Computed values

Within r2SCAN, trigonal ScTi₂N₃ in P-3m1, No. 164 (in the ScHf₂N₃ lattice) is found to have a density of states within about 0.2 eV of the Fermi level of 0.375 states/eV per atom, a Drude plasma energy (mean over directions) of 4.354 eV, a Drude plasma energy (in the basal plane) of 4.957 eV, a Drude plasma energy (along c) of 2.784 eV, a resistivity times mean free path, ρλ (mean over directions) of 13.32 10⁻¹⁶ Ω m² and a resistivity times mean free path, ρλ (in the basal plane) of 10.45 10⁻¹⁶ Ω m².
tetragonal NaLiGa₂Te₄ in I-4, No. 82 was studied in r²SCAN+D3(BJ), where its mean electron effective mass equals 0.59 m_e.
trigonal SnGeTiO₆ in P312, No. 149 (in the SnGeSiO₆ lattice) was studied in revPBE0, where its calculated smallest direct gap equals 5.752 eV.
Within HSE06, ScGaAl in P4/nmm is found to have a calculated band gap of 0.00 eV.
cubic HfMoCo₄ in F-43m, No. 216 was studied in HSE06 (remark: without LO-TO splitting), where its highest zone-center phonon frequency equals 345 cm-1.
Within PBEsol, rhombohedral CaNi₄O₈ in R-3m, No. 166 ((0001) in-plane biaxial strain of +1.5%) is found to have a density of states within about 0.4 eV of the Fermi level of 0.582 states/eV per atom, a spin polarisation near the Fermi level of 28.87 %, a largest spin moment on one atom of 1.313 μB, an energy relative to the unstrained cell of 4.534 meV/atom and a mean in-plane stress, positive in tension of 4.275 GPa.
Within HISS, tetragonal CaCu₃Si in I4mm, No. 107 is found to have a calculated band gap of 0.00 eV.
Within PBEsol, monoclinic Pb₃CdSe₄ in C2/m, No. 12 (-2.25% (010) biaxial strain, out-of-plane dimension fixed) (remark: without LO-TO splitting) is found to have a highest zone-center phonon frequency of 159 cm-1.